First-principles data

Compound, Case, Method, Remark, Result
AlF3, "aluminum recoil atom, α-AlF3 structure, bonded to 6 F, 176-atom cell at 0 K, kicked along [1 -0.14 -0.86 -0.18], 22° from pointing at a bonded neighbour, on a line that passes 0.5 Å from the F atom 4.1 Å ahead, one trajectory after a recoil of 56.3 eV", r²SCAN molecular dynamics, -, ΔE_pot at 3.37 fs (relative to the pristine crystal) 9.14 eV; ΔE_pot at 5.11 fs (relative to the pristine crystal) 18.98 eV; ΔE_pot at 7.07 fs (relative to the pristine crystal) 13.63 eV; ΔE_pot at 10.78 fs (relative to the pristine crystal) 15.24 eV; ΔE_pot at 16.58 fs (relative to the pristine crystal) 23.00 eV; ΔE_pot at 24.55 fs (relative to the pristine crystal) 21.62 eV
clean Ge(100)-p(2×2) with buckled dimers, "band of the antisymmetric deformation of CH3 bonded to N (mixed with the antisymmetric deformation of CH3 bonded to C; scissor of CH2 bonded to C and N; 7 modes per cell) at the reacting site after the step Hf(NEtMe)4 → Hf(NEtMe)3* + NEtMe*, 1.3 nm² cell", r²SCAN+rVV10, the product may have lower forms, min. harmonic freq. in the band 1447 cm^-1; harmonic frequency ω of the band's highest-frequency mode 1494 cm^-1